At the WC level, Ba4S3O (P-43m) (remark: doubtful: it includes the strain energy of another functional's geometry) shows an enthalpy of mixing ΔH_mix from the F-43m end members BaO and BaS of 26.35 meV/atom.